Simulation summary

Calculations on Ni$_4$O(PO$_4$)$_2$ (space group P2$_1$/c) with r²SCAN+U yield a lead of the best altermagnetic order over the best other of -1.3 meV per magnetic atom.
Calculations on Sr$_2$Cu(SeO$_3$)$_2$Cl$_2$ (space group P2$_1$/c) with r2SCAN yield a lead of the best altermagnetic order over the best other of -11.9 meV per magnetic atom.
With r²SCAN+U, we obtain for Ni6(P3O10)(P2O7)2 (space group P21/m) a lead of the best altermagnetic order over the best other of -0.4 meV per magnetic atom.
With r2SCAN, we obtain for KYMnWO6 (space group P21) a lead of the best altermagnetic order over the best other of -3.9 meV per magnetic atom.
Calculations on Ca$_2$FePdO$_6$ (space group P2$_1$/c) with r2SCAN yield a lead of the best altermagnetic order over the best other of -4.8 meV per magnetic atom.
With r2SCAN, we obtain for KNa$_2$FeO$_3$ (space group Pnma) a lead of the best altermagnetic order over the best other of -218.9 meV per magnetic atom.